HfTa5 (space group Cmmm, #65); r2SCAN; g(EF): 1.28 per eV per atom
YPd5Al2 (space group I4/mmm, #139); r2SCAN; g(EF): 0.24 per eV per atom
full-Heusler TiMnRh2; r2SCAN; g(EF): 0.29 per eV per atom
Ba6AgAu3 (space group P21/m, #11); r2SCAN; g(EF): 0.64 per eV per atom
LaCu7Zn5 (space group Imm2, #44); r2SCAN; g(EF): 0.38 per eV per atom
AgSb2TeSe3 (space group R-3m); r2SCAN+rVV10; g(EF): 0.43 per eV per atom
Pu2Tc2Ge2C (space group C2/m); r2SCAN; g(EF): 0.79 per eV per atom
AuSc6Se3S2 (space group C2/m, #12); r2SCAN; g(EF): 0.41 per eV per atom
MnCoB2 (space group Pmn21, #31); r2SCAN; g(EF): 0.27 per eV per atom
LaRh6Si4 (space group P-6m2, #187); r2SCAN; g(EF): 0.31 per eV per atom
Zr3Sn4Sb2 (space group C2, #5); r2SCAN; g(EF): 0.33 per eV per atom
Ho3ReB7 (space group Cmcm); r2SCAN; g(EF): 0.30 per eV per atom
ScMg2Cu (space group I4/mmm, #139); r2SCAN; g(EF): 0.70 per eV per atom
La5ZnSn2 (space group I4/mcm, #140); r2SCAN; g(EF): 0.84 per eV per atom
La6ScIn5 (space group P2/m, #10); r2SCAN; g(EF): 0.80 per eV per atom
ZrCo3B2 (space group R-3m); r2SCAN; g(EF): 0.37 per eV per atom
La2Ag2In3 (space group Cmcm, #63); r2SCAN; g(EF): 0.87 per eV per atom
LaHfNi4Al2 (space group P-6m2, #187); r2SCAN; g(EF): 0.73 per eV per atom
BaCu2GaSe4 (space group I-42m, #121); r2SCAN; g(EF): 0.49 per eV per atom
YPd2Al4 (space group Pnma); r2SCAN; g(EF): 0.35 per eV per atom
BaNiAs2 (space group Cmcm, #63); r2SCAN; g(EF): 0.36 per eV per atom
La8Zn2Al (space group C2/m); r2SCAN; g(EF): 0.95 per eV per atom
Ti2PtCuGa2 (space group P-6m2); r2SCAN; g(EF): 0.41 per eV per atom
CaRhIr2Al4 (space group R-3m, #166); r2SCAN; g(EF): 0.13 per eV per atom